First-principles data

We ran HISS on Mn₂AlSi in No. 139 and found that its density of states within about 0.2 eV of the Fermi level is 0.310 states/eV per atom, its spin polarisation near the Fermi level is -48.35 % and its largest spin moment on one atom is 3.449 μB. We ran DFT (PBEsol) on V_{Ta} (q = 0) in TaFeB₄ in No. 191 (periodic cell with 24 atoms) and found that its mean outward shift of the defect site's first shell of neighbours is -0.049 Å and its largest shift of a host atom is 0.050 Å. We ran DFT-LDA on the (11-20) surface of CaSn2 in R-3m (4.4 Å film) (remark: doubtful: it includes the strain energy of another functional's geometry) and found that its surface energy is 0.8 J/m². When a Pt₂Au(0001) slab in No. 164 (d_slab = 13.9 Å) is calculated with hybrid DFT (HSE06), the work function is 5.9 eV. We ran PET-OMat-S (machine-learned potential) on MgZrAuIn in F-43m and found that its volume is 21 Å³ per atom. We ran HSE12 on C11b Ti₂Pd and found that its density of states within about 0.4 eV of the Fermi level is 0.457 states/eV per atom. We ran TM on a FeCo₅(110) slab in No. 123 (d_slab = 6.9 Å) and found that its work function is 4.6 eV. We ran DFT (PBEsol) on a neutral Ce vacancy in CeN in Fm-3m (32-atom cell) and found that its largest spin moment on one atom is 0.055 μB. When SbGaS₂Te in No. 9 is calculated with HISS, the theoretical smallest direct gap is 1.992 eV and the hole mass (harmonic mean over directions) is 0.368 m_e. We ran N12 on a CaAg₃In(100) slab in No. 107 (d_slab = 8.2 Å) (remark: doubtful: it includes the strain energy of another functional's geometry) and found that its surface energy is 0.7 J/m². We ran HISS on PdCu₄In in No. 216 and found that its density of states within about 0.4 eV of the Fermi level is 0.230 states/eV per atom. When W_{Ti} in ZrTiPd₂Cu₂Al₂ in No. 115 (on 1 of 4 sublattice sites) is calculated with HISS, the density of states within about 0.4 eV of the Fermi level is 0.215 states/eV per atom. We ran DFT (r2SCAN) on the (010) surface of OsBiSe in P21/c (12.8 Å film) and found that its electron affinity is 4.4 eV. We ran DFT-LDA on TiTaW₂ in No. 44 and found that its density of states within about 0.2 eV of the Fermi level is 0.926 states/eV per atom and its mean Fermi velocity is 4.162 10⁵ m/s. When As substituting for Te (site 2 of 4) in W3VS4Te4 in P3m1 (1 in 16) is calculated with DFT-LDA (remark: doubtful: it includes the strain energy of another functional's geometry), the substitution energy is 0.3 eV. We ran PBEsol+SOC on Se substituting for Br in Cs3Cl2Br in P-3m1 (1 in 4) and found that its net spin moment of the cell is 1.001 μB, its largest spin moment on one atom is 0.484 μB and its largest orbital moment on one atom, in size is 0.435 μB. When a two-dimensional structure of WO₂Cl₂ in No. 9 (2-layer slab) is calculated with DFT (r2SCAN) (remark: doubtful), the hole mass (harmonic mean over directions) is 2.263 m_e. We ran MACE-MPA-0 (machine-learned potential) on SrAgO₂ in No. 123 and found that its bulk modulus is 82 GPa. We ran PET-OMat-S (machine-learned potential) on Se_{P} in YNiP₂ in No. 119 (on 1 of 18 sublattice sites) and found that its substitution energy is 0.3 eV. When Ca₃Tl₄Al₂ in No. 12 is calculated with DFT (PBEsol), the reflectance at 589 nm is 63.96 %, the refractive index at 589 nm is 2.895, the extinction coefficient at 589 nm is 4.118, the refractive index at 193 nm is 0.449 and the extinction coefficient at 193 nm is 1.741. We ran r2SCAN+rVV10 on a two-dimensional structure of Sn₂PtSe₆ in No. 148 (1-layer) and found that its energy of formation is -0.4 eV per atom. When a neutral S vacancy (next to 2 Cu) in Ba2Cu2HfS5 in C2/m (30-atom cell) is calculated with DFT (PBEsol), the largest spin moment on one atom is 0.002 μB. When Ba₂Sn₃PbTe₆ in No. 8 is calculated with BLYP (remark: doubtful: it includes the strain energy of another functional's geometry), the energy of mixing from BaPb2Te3 and BaSn2Te3 in the P-3m1 structure is 0.668 meV/atom. When a Pt₃Cu₄Al(11-20) slab in No. 160 (d_slab = 4.1 Å) is calculated with PET-OMAD-S (machine-learned potential), the surface energy is 1.9 J/m². We ran PBEsol+DMFT on NiCuS₄ in No. 15 and found that its largest lasting moment of a d shell in the paramagnet is 0.273 μB, its largest instantaneous moment of a d shell is 1.084 μB and its mass enhancement of the quasiparticles is 1.313. We ran DFT (PBEsol) on Mn_{Zr} in ZrSi₂ in No. 15 (on 1 of 10 sublattice sites) and found that its density of states within about 0.4 eV of the Fermi level is 0.291 states/eV per atom, its spin polarisation near the Fermi level is 3.01 %, its net spin moment of the cell is 2.998 μB and its largest spin moment on one atom is 2.627 μB. We ran PET-OMat-S (machine-learned potential) on V_{Hg} (q = 0) (site 1 of 3) in MgHg₃ZnTe₅ in No. 8 (30-atom cell, μi = μi(pure element)) and found that its defect formation energy is 1.4 eV. We ran optPBE-vdW on SrZnSi in No. 187 and found that its density of states within about 0.4 eV of the Fermi level is 0.360 states/eV per atom. We ran HSEsol on an Ag₄Cu(100) slab in No. 63 (d_slab = 4.0 Å) (remark: doubtful) and found that its density of states within about 0.2 eV of the Fermi level is 0.378 states/eV per atom. We ran DFT (r2SCAN) on a LaPdAs(11-20) slab in No. 194 (d_slab = 4.4 Å) and found that its theoretical smallest direct gap is 0.743 eV. When Hf_{Pd} (q = 0) (site 4 of 4) in Hf₂Pd₉Sn in No. 123 (24-atom cell, μi = μi(pure element)) is calculated with DFT (r2SCAN), the defect formation energy is 1.1 eV. We ran EAM (force field) on Pd₄PtAg₃ in No. 6 and found that its shear modulus (Hill average) is 44.27 GPa, its Young's modulus (Hill average) is 121.5 GPa, its highest zone-centre vibration of the computed cell is 205.1 cm⁻¹, its energy of mixing from Pt5Ag3 and Pd5Ag3 in the Amm2 structure is 8.751 meV/atom, its Poisson's ratio (Hill average) is 0.372 and its longitudinal speed of sound in a polycrystal is 4.136 km/s.